Simulation summary

According to HSE, a neutral Va_{As} center (site 2 of 7) in AlAs₇In₇P [Pmm2] (pure-element reservoirs, 32-atom supercell) (remark: doubtful: it includes the strain energy of another functional's geometry) has a formation energy of 2.62 eV.
At the LAK level, a neutral Va_{V} center in AlV₃Zr₂ [R3̄m] (pure-element reservoirs, 24-atom supercell) (remark: doubtful: it includes the strain energy of another functional's geometry) shows a formation energy of 1.58 eV.
At the BLYP level, a neutral Zn vacancy (next to 2 Sc, 4 Y and 8 Zn) in YScZn6 [P4/mmm] (32-atom cell, from the pure elements) (remark: doubtful: it includes the strain energy of another functional's geometry) shows a formation energy of 1.46 eV.
According to r2SCAN-L, a neutral Va_{Au} center (site 4 of 4) in AgAuIn [P3m1] (pure-element reservoirs, 48-atom supercell) (remark: doubtful: it includes the strain energy of another functional's geometry) has a formation energy of 0.23 eV.
According to HSE, a neutral Va_{Pd} center (next to 10 Pd and 2 Ta) in Pd₇Ta [C2/m] (supercell of 32 atoms, under palladium-rich conditions) (remark: doubtful: it includes the strain energy of another functional's geometry) has a formation energy of 2.11 eV.
According to rVV10, a neutral S_{Te} center (site 2 of 5) in Mo₃S₃Te₅W [Pm] (pure-element reservoirs, 24-atom supercell) has a formation energy of -0.99 eV.
At the N12 level, a neutral Cu interstitial in GaAl3P3As [Cm] (32-atom cell, from the pure elements) (remark: doubtful: it includes the strain energy of another functional's geometry) shows a formation energy of 1.46 eV.
According to r²SCAN, a neutral Va_{Si} center (next to 6 Ti) in C₄MoSi₂Ti₅ [P3m1] (pure-element reservoirs, 48-atom supercell) has a formation energy of 2.12 eV.
According to GAM, a neutral Va_{Ag} center (site 3 of 5) in Ag₅Au₃PdSn₃ [P3m1] (pure-element reservoirs, 48-atom supercell) (remark: doubtful: it includes the strain energy of another functional's geometry) has a formation energy of 0.96 eV.
At the MS1 level, a neutral B vacancy in Al2BAs3 [Imm2] (30-atom cell, from the pure elements) (remark: doubtful: it includes the strain energy of another functional's geometry) shows a formation energy of 2.15 eV.
At the r²SCAN level, a neutral Al vacancy (site 2 of 2) in Sc2HfNiCu2Al3 [Cm] (27-atom cell, from the pure elements) shows a formation energy of 2.85 eV.
At the GGA-PBEsol level, a neutral F interstitial in ScNiF5 [C2/c] (28-atom cell, from the pure elements) (remark: not the ground state) shows a formation energy of -1.00 eV.
According to r2SCAN+SOC, a neutral Hᵢ center in As₂InSr₂ [Cc] (pure-element reservoirs, 30-atom supercell) (remark: doubtful: it includes the strain energy of another functional's geometry) has a formation energy of -0.30 eV.
At the r²SCAN level, a neutral Va_{Ge} center in Ag₄Ge₂Sc₃ [P31m] (pure-element reservoirs, 27-atom supercell) shows a formation energy of 2.40 eV.
According to GGA-PBEsol, a neutral Va_{O} center (next to 3 Ga and 2 Mg) in AlGaMgO₄ [C2/m] (pure-element reservoirs, 42-atom supercell) has a formation energy of 4.99 eV.
At the HSE level, a neutral Te_{Se} center in ordered ZnSe₀.₅Te₀.₅ [P3m1] (pure-element reservoirs, 36-atom supercell) shows a formation energy of 0.44 eV.
According to HSE, a neutral Va_{O} center (site 8 of 9) in La₅LuO₉ [P3m1] (pure-element reservoirs, 45-atom supercell) (remark: doubtful: it includes the strain energy of another functional's geometry) has a formation energy of 6.84 eV.
At the PET-OMat-S (machine-learned potential) level, a neutral Liᵢ center in Ca₄O₁₁Ti₄ [Pm] (pure-element reservoirs, 38-atom supercell) shows a formation energy of 1.09 eV.
According to optB88-vdW, a neutral Sb-on-Mg antisite (site 1 of 3) in Ba2Mg4Sn3Sb [P-4m2] (40-atom cell, from the pure elements) (remark: doubtful: it includes the strain energy of another functional's geometry) has a formation energy of 1.00 eV.
According to MS-B86bl, a neutral As-on-In antisite (next to 2 As and 2 Sb) in In5AsSb4 [Cm] (30-atom cell, from the pure elements) (remark: doubtful: it includes the strain energy of another functional's geometry) has a formation energy of 1.34 eV.
At the GGA-PBEsol level, a neutral Pb vacancy (site 5 of 5) in Pb5CdSe3Te3 [Pmm2] (24-atom cell, from the pure elements) shows a formation energy of 1.81 eV.
According to GGA-PBEsol, a neutral Mo_{Al} center (next to 4 Al, 2 Mo and 6 Ti) in Al₃MoTi₄ [Cm] (pure-element reservoirs, 32-atom supercell) has a formation energy of 0.87 eV.
According to HSE, a neutral Hᵢ center in B₂GaV₅ [I4/mcm] (pure-element reservoirs, 32-atom supercell) (remark: doubtful: it includes the strain energy of another functional's geometry) has a formation energy of -1.11 eV.
At the r²SCAN level, a neutral Va_{Ru} center in CoIr₂Ru [I4̄m2] (pure-element reservoirs, 32-atom supercell) (remark: doubtful: the cells may be in different spin or electronic states, so their differences needn't come from the stated change) shows a formation energy of 0.19 eV.